Within HSE06 hybrid DFT, the N_{O}-Ti_{Mg} associate in MgO (charge 0, spin 1/2, about C4v symmetry) is found to have a total net spin on magnesium atoms of 0.01 electrons, a total net spin on nitrogen atoms of -0.03 electrons, a total net spin on oxygen atoms of 0.11 electrons and a total net spin on titanium atoms of 0.90 electrons.